Simulation summary

At the HSEsol+SOC level, the (110) face of Rh$_{3}$Ir [Pmmm] (4.4 Å thick film) (remark: doubtful: it includes the strain energy of another functional's geometry) shows a specific surface energy of 2.61 J/m^2.